First-principles data

According to r²SCAN, Ni3 Sc1 [P6<sub>3</sub>/mmc] has an atomic volume of 13 A^3/atom.

At the HSEsol level, Al15 As31 Ga16 Si2 [R3m] shows an atomic volume of 22 A^3/atom.